Computed values

a collision-limit estimate on ωB97M(2)//PBE0-D3(BJ) with Lindemann falloff run on gas-phase reaction Co(Me-amd)2 → Co(CH3NC(CH3)N)(Me-amd) + CH3, Me-amd: N,N'-dimethylacetamidinate (remark: not checked against measurements; a ground state's spin is unsure) finished: log10 of the upper limit to the rate constant in s⁻¹ at 300 °C in 100 Pa of N2 = -6.9